an As vacancy with added O near the interface of Al2O3 on As-terminated In0.5Ga0.5As(001), 1.1 Å into the In0.5Ga0.5As from interface 1, the upper As-terminated (001) face of In0.5Ga0.5As against Al2O3 by HSE06 (remark: one site in one model; includes a wider rearrangement of the stack; this method missed its lab check) => transition level above valence band of In0.5Ga0.5As (+1/-1) 0.32 eV